DFT results

With DFT-LDA, we obtain for ordered W0.5Mo0.5Si2(100) [C2/m] (15.6 Å thick film) a surface energy σ of 2.8 J/m2.